Calculated properties

Q: What does r²SCAN give for CuF₆La in R3̄m?
A: The La-site Vzz is 2.49 ×10²¹ V/m², the η of the EFG at La is 0.00, the absolute value of the nuclear quadrupole coupling constant of lanthanum is 12.4 MHz, the highest La NQR frequency is 2.66 MHz, the Cu-site Vzz is 0.139 ×10²¹ V/m² and the η of the EFG at Cu is 0.01.

Task: estimate the r²SCAN result for Cd₂CsF₆ in P3̄1m.
Answer: F-site Vzz 11.4 ×10²¹ V/m² and η of the EFG at F 0.48

Q: What does r²SCAN give for La₂MgO₆Pt in R3̄?
A: The La-site Vzz is 11.5 ×10²¹ V/m², the η of the EFG at La is 0.00, the absolute value of the nuclear quadrupole coupling constant of lanthanum is 57.2 MHz, the highest La NQR frequency is 12.3 MHz, the Mg-site Vzz is 0.38 ×10²¹ V/m² and the η of the EFG at Mg is 0.00.

Q: What does r²SCAN give for SrY2Si6 in P6/mmm?
A: The Si-site Vzz is -2.12 ×10²¹ V/m² and the η of the EFG at Si is 0.50.